Simulation summary

Crystal  Symmetry  Functional  Density of states within about 0.2 eV of the Fermi energy [states/eV per atom]
rhombohedral Co₃Ga₂Al₂  R3̄m, no. 166  DFT-PBEsol  0.698